Calculated properties

With r²SCAN, we obtain for CuCoTi4 (P4/mmm) an electron occupation of the 3d subshell per titanium atom of 3.0, an occupied Ti 3d band centre relative to EF of -1.42 eV, an electron occupation of the 3d subshell per cobalt atom of 7.8, an occupied Co 3d band centre relative to EF of -2.39 eV, an electron occupation of the 3d subshell per copper atom of 9.7 and an occupied Cu 3d band centre relative to EF of -3.46 eV.